Simulation summary

1. amorphous HfO2 with 6.7 OH per nm², reaction [C5HF6O2]* + HfCl4 → Cl* + [C5HF6O2]HfCl3* at a full inhibitor layer of hexafluoroacetylacetone (enol) (bound by Hhfac + OH* → C5HO2F6* + H2O; 2.5 per nm²), less one molecule per cell,, 1.19 nm² cell: HSE06-D3(BJ)//r2SCAN+rVV10 (remark: not checked against measurements; in the adsorbed product the ligand only bridges to the surface; one patch of a glass that a learned potential made; the reference layer relaxed to a lower form) reaction energy (from the separated reactants to the adsorbed products) -1.42 eV
2. Si0.5Ge0.5(100)-(2×1), with one H on each dimer atom, reaction Ge-H* + Hf(NEtMe)4 → Ge-Hf(NEtMe)3* + HNEtMe (Hf(NEtMe)4 = tetrakis(ethylmethylamido)hafnium), 1.22 nm² cell: r2SCAN+rVV10 (remark: not checked against measurements; one random arrangement of the alloy) reaction energy (from the separated reactants to the adsorbed products) -1.04 eV, reaction energy (from the separated reactants to the separated products) -0.42 eV, desorption energy of the gaseous product 0.62 eV
3. a-SiO₂ (F coverage: 4.1 nm⁻²), reaction RuCp2 → Ru(C5H5)* + C5H5* (opening one of the surface's Si-O bonds; RuCp2 = bis(cyclopentadienyl)ruthenium), simulation cell cross-section 1.45 nm²: r2SCAN+rVV10 (remark: not checked against measurements; one patch of a glass that a learned potential made; the slab has a lower form) reaction energy (from the separated reactants to the adsorbed products) 2.66 eV
4. amorphous WO3 with 4.1 OH per nm² (a model of tungsten's native oxide), reaction O-H* + HfCl4 → O-HfCl3* + HCl at a full inhibitor layer of trimethoxy(propyl)silane (bound by Si(nPr)(OMe)3 + H* → SiC5H13O2* + CH4O; 2.0 per nm²), 1.46 nm² cell: HSE06-D3(BJ)//r2SCAN+rVV10 (remark: not checked against measurements; one patch of a glass that a learned potential made) reaction energy (from the separated reactants to the adsorbed products) -0.62 eV, reaction energy (from the separated reactants to the separated products) -0.34 eV
5. clean (111) surface of copper, reaction HfCp2Me2 → Hf(C5H5)2Me* + Me* (HfCp2Me2 = bis(cyclopentadienyl)dimethylhafnium) at a full inhibitor layer of acetic acid (bound by AcOH → C2H3O2* + ½ H2; 6.7 per nm²), less one molecule per cell,, simulation cell cross-section 1.48 nm²: r2SCAN+rVV10 (remark: not checked against measurements; the inhibitors move aside, over an unknown barrier) reaction energy (from the separated reactants to the adsorbed products) 0.60 eV
6. bare TiN(100), reaction [C4H9S]* + ZnEt2 → Et* + [C4H9S]ZnEt (ZnEt2 = diethylzinc) at a full inhibitor layer of butanethiol (bound by BuSH → C4H9S* + ½ H2; 5.6 per nm²), 1.78 nm² cell: rev-vdW-DF2//r2SCAN+rVV10 (remark: not checked against measurements; in the adsorbed product the ligand only bridges to the surface; the reference layer relaxed to a lower form) reaction energy (from the separated reactants to the adsorbed products) 1.52 eV
7. non-crystalline Al₂O₃ with 7.2 surface OH groups per square nanometer, reaction C11H19O2* + H2 → Hthd + H* at a full inhibitor layer of 2,2,6,6-tetramethyl-3,5-heptanedione (enol) (bound by Hthd + OH* → C11H19O2* + H2O; 1.8 per nm²), simulation cell cross-section 1.11 nm²: optB88-vdW//r2SCAN+rVV10 (remark: r2SCAN+rVV10 missed its lab check on layers' densities and losses; one patch of a glass that a learned potential made; the slab has a lower form) reaction energy (from the separated reactants to the adsorbed products) 1.83 eV, reaction energy (from the separated reactants to the separated products) 2.82 eV, desorption energy of the gaseous product 0.99 eV
8. amorphous MoO3 with 4.1 OH per nm² (a model of molybdenum's native oxide), carrying the product of Mo(MeCp)(CO)2(NO) → Mo(MeCp)(CO)(NO)* + CO, reaction Mo(MeCp)(CO)(NO)* + H2 → MoH(CO)(NO)* + MeCpH, 1.46 nm² cell: HSE06-D3(BJ)//r2SCAN+rVV10 (remark: not checked against measurements; its electronic state is in doubt; one patch of a glass that a learned potential made; the precursor's own reaction is doubtful) reaction energy (from the separated reactants to the adsorbed products) 0.25 eV, reaction energy (from the separated reactants to the separated products) 1.40 eV, desorption energy of the gaseous product 1.16 eV
9. dimerized Si(100)-(2×1) slab bearing one NH₂ per dimer along one side of the row and one H per dimer along the other, reaction Si-H* + MoCl5 → Si-Cl* + MoHCl4 at a full inhibitor layer of butanethiol (bound by BuSH + NH2* → C4H9S* + NH3; 3.4 per nm²), simulation cell cross-section 1.18 nm²: r2SCAN+rVV10 (remark: not checked against measurements) reaction energy (from the separated reactants to the adsorbed products) -0.53 eV, reaction energy (from the separated reactants to the separated products) 0.45 eV
10. Ru(0001), with a full layer of H in fcc hollows, reaction Ru(tmm)(CO)3 → C7H5O3Ru* + H* (by C-H scission; Ru(tmm)(CO)3 = tricarbonyl(trimethylenemethane)ruthenium), 1.01 nm² cell: RPBE//r2SCAN+rVV10 (remark: not checked against measurements) reaction energy (from the separated reactants to the adsorbed products) 2.64 eV
11. bare Co(0001), reaction HfCpCl3 → HfCl3* + C5H5* (HfCpCl3 = trichloro(cyclopentadienyl)hafnium), 0.84 nm² cell: rev-vdW-DF2//r2SCAN+rVV10 (remark: not checked against measurements) reaction energy (from the separated reactants to the adsorbed products) -2.19 eV
12. bare cubic TaN(100), distorted, reaction C4H10O3P* + H2O → BuPO3H2 + OH* at a full inhibitor layer of butylphosphonic acid (bound by BuPO3H2 → PC4H10O3* + ½ H2; 5.2 per nm²), 1.54 nm² cell: r2SCAN+rVV10 (remark: this method missed its lab check on layers' densities and losses; a structure isn't fully relaxed; other bonds change too; the ideal slab's distortion is peculiar to this cell; the reference surface relaxed to a lower form) reaction energy (from the separated reactants to the separated products) 2.60 eV, desorption energy of the gaseous product 2.66 eV
13. La₂O₃(0001) (hexagonal, hydroxylated, 10.0 OH/nm²), reaction O-H* + MoCl5 → O-MoCl4* + HCl, simulation cell cross-section 1.20 nm²: HSE06-D3(BJ)//r2SCAN+rVV10 (remark: not checked against measurements; the slab has a lower form; the surface has many forms, and lower ones may exist) reaction energy (from the separated reactants to the adsorbed products) -3.42 eV, reaction energy (from the separated reactants to the separated products) -3.26 eV, desorption energy of the gaseous product 0.16 eV
14. model of the native oxide film on cobalt, wurtzite CoO(0001) with bridging OH at a surface density of 5.7 nm⁻², reaction Ru(tmm)(CO)3 → Ru(tmm)(CO)2* + CO (Ru(tmm)(CO)3 = tricarbonyl(trimethylenemethane)ruthenium) at a full inhibitor layer of butylphosphonic acid (bound by BuPO3H2 → PC4H10O3* + H*; 2.8 per nm²), simulation cell cross-section 1.40 nm²: optB88-vdW//r2SCAN+rVV10 (remark: not checked against measurements; a product has no bond to the surface, and might desorb; this method nearly closes the oxide's gap) reaction energy (from the separated reactants to the adsorbed products) 1.11 eV, reaction energy (from the separated reactants to the separated products) 1.40 eV
15. (2×1)-O/W(110) with 1/2 ML of O at 3-fold sites, reaction [C6H6N]* + MoO2Cl2 → Cl* + [C6H6N]MoO2Cl at a full inhibitor layer of aniline (bound by aniline → C6H6N* + ½ H2; 3.5 per nm²), simulation cell cross-section 1.70 nm²: r2SCAN+rVV10 (remark: not checked against measurements) reaction energy (from the separated reactants to the adsorbed products) 0.00 eV, reaction energy (from the separated reactants to the separated products) 0.66 eV
16. amorphous Si3N4 with 4.3 NH2 and 4.3 NH per nm², carrying the product of Ru(PhEt)(Et-chd) → Ru(PhEt)* + Et-chd, reaction Ru(PhEt)* + H2 → Ru(H2)* + PhEt (with the co-reactant's H-H bond parted), 1.16 nm² cell: HSE06-D3(BJ)//r2SCAN+rVV10 (remark: not checked against measurements; its edge-sharing tetrahedra may be unusually reactive; one patch of a glass that a learned potential made; the precursor's own reaction is doubtful; the reference surface relaxed to a lower form; the slab has a lower form; the surface rearranged as it relaxed) reaction energy (from the separated reactants to the separated products) 0.31 eV